Simulation summary

compound & symmetry & expt. & functional & calculated electronic band gap [eV] \\
\hline
K2CuVTe4 & Fddd & - & HSE06 hybrid DFT & 0.85 \\
bixbyite Y2O3 & - & band gap = 5.6 eV (approximate) & r2SCAN+rVV10 & 4.61 \\
monoclinic Ag2SiTe3 & No. 9 & - & HSE06 hybrid DFT & 1.00 \\
hexagonal Au2Sn3 & No. 194 & - & r2SCAN meta-GGA & 0.00 \\
antiperovskite Ti3AlN & - & - & r2SCAN meta-GGA & 0.00 \\
tetragonal Cs2K5SbTe2 & No. 139 & - & HSE06+D3 & 1.69 \\
monoclinic Ba2Zn(BO3)2 & No. 12 & - & r2SCAN meta-GGA & 4.41 \\
Ta2VN5 & Cmcm & - & HSE06 hybrid DFT & 1.52 \\
tetragonal GdRu2Si2 & No. 139 & - & r2SCAN meta-GGA & 0.00 \\
tetragonal Sc2HfIr2Au2 & No. 139 & - & r2SCAN meta-GGA & 0.00 \\
rhombohedral Mg2Pt3O8 & No. 166 & - & B3LYP & 3.76 \\
LiInS2 & Pna21 & band gap = 3.57 eV (298 K) & HSE06 with spin-orbit coupling & 3.33 \\
cubic AlBr & No. 216 & - & G0W0 with spin-orbit coupling & 2.86 \\
Ba7Bi8TeCl40 & P2 & - & HSEsol & 1.85 \\
hexagonal MgBeSi2C3 & No. 194 & - & GW (G0W0@r2SCAN) & 2.70 \\
MgSc4(SH)2S6 & Imm2 & - & HSE06 hybrid DFT & 2.51 \\